Calculated properties

[r2SCAN+rVV10] amorphous SiO2 surface with an OH density of 4.1 nm⁻², reaction O-H* + HfI4 → O-HfI3* + HI at a full inhibitor layer of trimethoxy(propyl)silane (bound by Si(nPr)(OMe)3 + H* → SiC5H13O2* + CH4O; 2.8 per nm²), less one molecule per cell,, supercell area of 1.45 nm² (remark: one patch of a glass that a learned potential made; the slab has a lower form): Bader charge of the reacting O atom at the transition state = -1.46 e, Bader charge of the reacting H atom at the transition state = 0.31 e, Bader charge of the reacting Hf atom at the transition state = 2.29 e, Bader charge of the reacting I atom at the transition state = -0.33 e